Simulation summary

* transition state for conversion of MoCl$_{3}$I and HI into MoCl$_{2}$I$_{2}$ and HCl by homogeneous vapor-phase protonolysis, triplet pathway: ωB97X-D3(BJ) Mo···Cl separation in the bond undergoing cleavage 2.44 Å, Mo-Cl Mayer bond order (breaking bond) 0.63, H···I separation in the bond undergoing cleavage 2.19 Å, H-I Mayer bond order (breaking bond) 0.25, length of the forming Mo–I bond 2.74 Å, Mayer bond order of the forming Mo-I bond 0.83